DFT (r2SCAN) gives Ti2Mn [Fd-3m] a density of 5.34 g/cm³, an energy above competing phases of 21 meV/atom, a cohesive energy of 4.26 eV/atom and a states at Fermi level of 0.71 per eV per atom.